Calculations on a neutral aluminum vacancy in In₃AlN₂P₂ (space group Amm2, orthorhombic) (32-atom cell) with DFT-HSE06 yield a calculated electronic gap between occupied and empty levels of 0.000 eV.